When Fe7Ni2 in No. 164 is calculated with SevenNet-l3i5 (machine-learned potential), the average volume per atom is 11.5 Å³ per atom.

We ran r2SCAN+rVV10 on C6H4S4 in P-1 and found that its theoretical E_gap is 1.80 eV.